{"formula": "clean (100) surface of TiN", "case": "reaction Si(nBu)(OH)3 → Si(nBu)(OH)2* + OH* (Si(nBu)(OH)3 = butyltrihydroxysilane), 1.16 nm² cell", "xc": "RPBE//r2SCAN+rVV10", "remark": "not checked against measurements", "reaction energy before product desorption, relative to the separated reactants [eV]": 0.63}
{"formula": "removal of one fluorine atom from an isolated CF3Cl molecule to leave CF2Cl", "xc": "B2GP-PLYP-D3(BJ)//ωB97X-D3(BJ)", "remark": "not checked against measurements", "bond cleavage energy at 0 K [eV]": 5.12}
{"formula": "bare Cu(111) surface", "case": "reaction Hf(OtBu)4 → C16H35HfO4* + H* (by C-H scission; Hf(OtBu)4 = tetrakis(tert-butoxo)hafnium) at a full inhibitor layer of aniline (bound by aniline → C6H6N* + ½ H2; 5.4 per nm²), less one molecule per cell,, 1.48 nm² cell, gas at 10 Pa", "xc": "transition-state theory on rev-vdW-DF2//r2SCAN+rVV10", "remark": "not checked against measurements; assumes that the H is carried off; with estimated vibrations", "log10 of the net turnover frequency in s⁻¹ at 150 °C, neglecting competing reactions": -35.0, "log10 of the net turnover frequency in s⁻¹ at 250 °C, neglecting competing reactions": -29.4, "log10 of the net turnover frequency in s⁻¹ at 350 °C, neglecting competing reactions": -25.5}
{"formula": "bare (010) surface of NiSi (space group Pnma, b < a and b < c)", "case": "Cl atom (in Cl2HSi; bonded to Si) of reacted SiHCl3 (split into Cl2HSi (on Ni and Si) and Cl (on Si)), coverage 0.89 per nm²", "xc": "PBEsol ΔSCF on r2SCAN+rVV10 geometries", "remark": "not checked against measurements; the thin slab distorts; the surface is metastable, as it has a lower form; other products may be lower", "Cl 2p3/2 binding energy plus the adsorbate-free surface's work function minus the 2p3/2 binding energy of Cl bonded to Si in gaseous SiHCl3 [eV]": -2.38}
{"formula": "c-boron nitride", "case": "Na_i migration, path: the lowest for long-range travel, charge +1", "xc": "r²SCAN", "remark": "not checked against measurements", "activation energy for migration [eV]": 1.81, "pressure derivative of the migration barrier, dE_m/dP [Å3]": 3.5, "strain derivative of the migration barrier for biaxial strain in the (001) plane (tensile positive) [meV/%]": -135, "min. dE_m/dε over orientations (uniaxial stress ∥ [110], tensile ε > 0) [meV/%]": -214, "upper limit over orientations of the slope of hopping barrier versus tensile strain, uniaxial loading along [110] [meV/%]": 78}
{"formula": "a-InGaZnO (In:Ga:Zn = 1:3:2)", "case": "Zn atom (neighbours O at 1.92, 1.94 and 2.05 Å; nearest metal Ga at 2.70 Å; 2.34 Å from the defect) at an O vacancy (charge +1; the missing O was bonded to 1 In, 1 Ga and 1 Zn; nearest metals In at 2.3 Å, Zn at 2.3 Å, Ga at 2.6 Å, Zn at 3.2 Å and Ga at 3.6 Å)", "xc": "r²SCAN", "remark": "a learned potential made the glass; it may ionize in a larger cell; this form is never the stable one in HSE06", "s-like net spin within the atom's PAW radius [electrons]": 0.041, "atomic p spin population (PAW sphere) [electrons]": 0.030, "d-projected spin population within the atomic PAW sphere [electrons]": 0.003}
{"formula": "the second transition state in the aqueous cleavage of the Si-H bond of Si(GeH3)2(OH)-H (a cluster model of SiGe) by OH⁻", "case": "3 further explicit waters, etchant at 1 mol/L, associative path; at this point: Si-H breaks", "xc": "B3LYP-D4/C-PCM", "internuclear distance of the scissile Si–H bond to the leaving group [angstrom]": 2.610, "imaginary frequency magnitude [cm-1]": 95}
{"formula": "amorphous In-Ga-Zn oxide (In:Ga:Zn = 10:1:1)", "case": "O atom (bonded to 4 In at 2.19 to 2.30 Å), defect-free, quenched sample 3", "xc": "HSE06 on r2SCAN geometries", "remark": "such values missed their lab check; a learned potential made the glass", "¹⁷O quadrupole coupling constant (C_Q) [MHz]": 2.69}
{"formula": "amorphous Ta2O5 surface with an OH density of 4.7 nm⁻²", "case": "reaction O-H* + MoOCl4 → O-MoCl4(OH)*, 1.27 nm² cell", "xc": "ωB97M-V//r2SCAN+rVV10", "remark": "not checked against measurements; one patch of a glass that a learned potential made; the slab has a lower form", "reaction energy before product desorption, relative to the separated reactants [eV]": -0.65}
{"formula": "gaseous ZnMeEt", "case": "name: ethyl(methyl)zinc", "xc": "ωB97X-D3(BJ)", "Hirshfeld charge on Zn [e]": 0.50, "charge on the methyl ligand from Hirshfeld population analysis [e]": -0.25, "charge on the ethyl moiety from Hirshfeld population analysis [e]": -0.25}
{"formula": "isolated system of one neutral lithium atom and one neutral silicon atom", "case": "lowest electronic state found, head-on collision, by centre-of-mass energy", "xc": "scalar-relativistic PBE0", "remark": "not checked against measurements", "internuclear separation at closest approach for E = 1000 eV [angstrom]": 0.2049, "internuclear separation at closest approach for E = 3000 eV [angstrom]": 0.1073}
{"formula": "gaseous HfF4", "case": "name: hafnium tetrafluoride", "xc": "CCSD(T)//ωB97X-D3(BJ)", "remark": "not checked against measurements", "IE_v [eV]": 15.42, "adiabatic ionization energy [eV]": 14.34, "adiabatic electron affinity (EA_a) [eV]": 0.41, "anion vertical electron detachment energy (VEDE) [eV]": 2.05}